PBEsol+DMFT gives Fe3Pt (P2/m) a theoretical band gap of 0.00 eV. DFT-r2SCAN gives Ba2O9SrTi3 (Cm) ([001], [100] shear strain component = +1.5%) an average electron effective mass of 0.81 m0. r2SCAN+D3(BJ) predicts that C8H16N2O8S2 (P-1) (pressurized to 6 GPa) has a theoretical lowest direct bandgap of 3.298 eV. HISS+SOC gives SbSeCl (C2) (remark: doubtful: it includes the strain energy of another functional's geometry) a ΔE relative to the P21/m configuration of 79.25 meV/atom. PET-MAD-S 1.6 (machine-learned potential) predicts that Cl8CsF4K3 (I4/mmm) has an average volume per atom of 26.0 Å^3/atom. HSE06+BSE predicts that C (C2/m) (-0.5% uniaxial strain parallel to [100]) has a refractive index at λ = 589 nm from the Bethe–Salpeter equation of 2.453. In the lab, unstrained C (diamond, Fd-3m) shows a refractive index of 2.42 (at 514.5 nm). DFT-PBEsol predicts that GaNi2Ti (P4/mmm) ((001) biaxial strain, ε = +0.8%) has a mean density of states in a window of roughly ±0.2 eV centred on EF of 0.811 states/eV per atom, an average Fermi velocity of 2.508 10⁵ m/s, an elastic strain energy of 0.870 meV/atom and an average in-plane stress (tensile positive) of 1.787 GPa. PBEsol+DMFT predicts that Cl6FeIn2Pb (R-3) (ε = -2.4% along [11-20], all other strain components zero) has a largest long-lived d-shell local moment in the paramagnetic state of 3.826 μ_B and a largest unscreened (instantaneous) d-shell local moment of 3.851 μ_B.